Simulation summary

GaAs(110), with one OH on each top Ga and one H on each top As, etch step *Ga + *OH + HI(g) → *Ga-I + H2O(g) (HI turning OH into H2O), 1.35 nm^2 surface supercell | r2SCAN+rVV10 (remark: the surface is metastable, as it has a lower form) | ΔZPE of reaction (separated reactants → separated products): 0.10 eV
(2×1) Si(100) with H on every dimer atom, one each, etch step F2(g) → F (on a further Si and a further Si) + F (on the site's own Si), with the surface's Si-Si parted (the first reaction of F2 near the Si-Si dimer bond of (*Si)2(*SiH)SiH), 1.18 nm^2 surface supercell | r2SCAN+rVV10 | ZPE(product) − ZPE(separated reactants): 0.05 eV
hydrogen-passivated (2×1) reconstruction of the silicon (001) surface, outside the reaction site, reaction H* + Cl* → HCl(g) (recombinative desorption) at the two atoms of one dimer (Si-H and Ge-Cl), periodic surface cell, 2.36 nm² | r2SCAN+rVV10 | ZPE correction to the reaction energy, with separated products as the final state: -0.07 eV
clean AlN(10-10) surface, etch step HCl(g) → Cl (on 1 Al) + H (on 1 N) (HCl splitting its H-Cl bond, starting over Al and N), supercell cross-section 0.93 nm² | r2SCAN+rVV10 | ZPE(product) − ZPE(separated reactants): 0.15 eV
fluorinated (10-10) facet of wurtzite-phase ZnO carrying 11.9 F per square nanometre, ligand transfer F* + Zn(C2H5)2 → C2H5* + ZnF(C2H5), which hands C2H5 to a top Zn atom (originally bonded to 4 F and 1 O), 1.34 nm^2 surface supercell | r2SCAN+rVV10 (remark: other bonds change too; the surface is metastable, as it has a lower form) | ΔZPE of reaction (separated reactants → separated products): -0.02 eV
monoclinic ZrO<sub>2</sub>(-111) with a bridging hydroxyl coverage of 4.5 OH/nm², reaction OH* + MeSO3H → O3SMe* + H2O (surface group's replacement), periodic surface cell, 1.33 nm² | r2SCAN+rVV10 (remark: the product isn't quite the equation's) | ΔZPE of reaction (separated reactants → separated products): -0.05 eV
unpassivated, adsorbate-free Si(001) surface, 2×1, reaction N (adatom) + Si (top layer) → N (top layer) + Si (adatom) (an adatom's exchange into the top layer), periodic surface cell, 2.36 nm² | r2SCAN+rVV10 (remark: a bare dimer is flat rather than buckled in some state) | zero-point vibrational energy (ZPVE) correction to the reaction energy: -0.03 eV
amorphous Si<sub>3</sub>N<sub>4</sub> surface terminated with 4.3 NH<sub>2</sub> and 4.3 NH per nm², etch step (*N)2(*NH)Si(NH2) + H2O(g) → (*N)(*NH)Si(NH2)(OH) + *NH (H2O breaking the Si-N back bond (to *N)), Si site with initial Si-N bond lengths of 1.71, 1.71, 1.81 and 1.85 Å, cleavage of the 1.85 Å bond, 1.16 nm² surface cell | r2SCAN+rVV10 (remark: its edge-sharing tetrahedra may be unusually reactive; one patch of a glass that a learned potential made; one site of one small amorphous model; the surface is metastable, as it has a lower form) | ZPE(product) − ZPE(separated reactants): 0.15 eV
hydroxylated m-HfO<sub>2</sub>(-111) with 2.3 terminal and 2.3 bridging OH/nm², etch step HF(g) → F (on 1 Hf) + H (on 1 O) (HF splitting its H-F bond, starting over Hf and O), 1.31 nm^2 surface supercell | r2SCAN+rVV10 | ZPE(product) − ZPE(separated reactants): 0.13 eV
phosphosilicate glass with one P to eight Si (modelled as Si32P4O74), reaction P-O + H2O → P-OH + H-O of one molecule with one P-O bond, at one 1.58 Å bond picked for a low transition state and for a low product, with the attacked P bonded to 4 O, and the leaving O to 1 P and 1 Si at an angle of 147° to the bond | r2SCAN+rVV10 (remark: the glass is a bond-switching model; other bonds change too) | ΔE<sub>ZPE</sub> for the reaction (starting from the free gas and the empty glass): 0.11 eV
Cu(100) with 1.0×10¹⁴ cm⁻² Br adsorbed on the terrace, etch step *CuBr + *Br → CuBr2(g) (the Cu is an adatom, and takes Br from the terrace), 1.01 nm^2 surface supercell | r2SCAN+rVV10 (remark: the open-shell product is less sure) | ZPE correction to ΔE<sub>r</sub> to the separated products: -0.01 eV
NiAl(110), terrace coverage 1.1 Cl/nm², etch step *NiCl + *Cl → NiCl2(g) (the Ni is an adatom, and takes Cl from the terrace), 0.92 nm^2 surface supercell | r2SCAN+rVV10 (remark: the open-shell product is less sure) | ZPE correction to ΔE<sub>r</sub> to the separated products: -0.03 eV